Calculated properties

r²SCAN run on GaAl2Sb3 (space group No. 9) finished: electronic part of the relative permittivity at the r²SCAN level = 11.46
r²SCAN run on K2AuAs (space group No. 63) finished: compression modulus = 23 GPa